DFT results

Crystal & Symmetry & Case & Method & Remark & Result \\
\hline
HfCrN & P4/nmm & Ni dopant on a Cr site (NiCr), 1 out of 8 & DFT-r2SCAN & doubtful & spin polarisation near the Fermi level -6.20 %; largest spin moment on one atom 2.267 μB \\
Li2RuBr6 & P-31m & sheet, 1 layer & r2SCAN+D3(BJ) & - & spin polarisation near the Fermi level -100 %; largest spin moment on one atom 1.470 μB \\
Ba₂EuNbO₆ & I4/m & neutral O monovacancy (VO) (6-fold site), 30-atom simulation cell & DFT-r2SCAN & - & spin polarisation near the Fermi level 99.71 %; net spin moment of the cell 20 μB \\
MnPt₂Ni₉ & P3̄m1 & (0001) surface, 6.2 Å thick layer & DFT-PBEsol & doubtful & spin polarisation near the Fermi level -57.07 % \\
MnAu2Zn & - & (110) film, about 9 Å thick, with Ag for the outermost Au & AM05 & doubtful & spin polarisation near the Fermi level -27.70 % \\
Co3Si & P63/mmc & Pd substituting for Si, 1 in 6 & DFT-r2SCAN & - & spin polarisation near the Fermi level -61.64 %; largest spin moment on one atom 1.704 μB \\
ErIr₂Si₂ & I4/mmm & (100) surface, 4.0 Å thick layer & DFT-PBEsol & - & spin polarisation near the Fermi level -65.61 %; largest spin moment on one atom 2.465 μB \\
yuanjiangite (AuSn) & - & Cr dopant on an Au site (CrAu), 1 out of 16 & DFT-PBEsol & - & spin polarisation near the Fermi level -3.77 %; largest spin moment on one atom 3.232 μB \\
Fe₂AlSi & P4/mmm & (110) surface, 3.9 Å thick layer & DFT-PBEsol & doubtful & spin polarisation near the Fermi level -56.31 % \\
CuPtF₆ & P3̄1c & - & DFT-r2SCAN & - & spin polarisation near the Fermi level -99.86 %; largest spin moment on one atom 0.802 μB \\
Fe₃O₄ & I4₁/amd & Si dopant on a Fe site (SiFe) (4-fold site), 1 out of 12 & DFT-r2SCAN & - & spin polarisation near the Fermi level -99.90 %; net spin moment of the cell 50 μB; largest spin moment on one atom 4.036 μB \\
TiPt₂ & - & slab cut parallel to the (010) plane, thickness ≈ 8 Å, Pd substituted for the outermost Pt & DFT-r2SCAN & - & spin polarisation near the Fermi level 9.86 %; largest spin moment on one atom 0.746 μB \\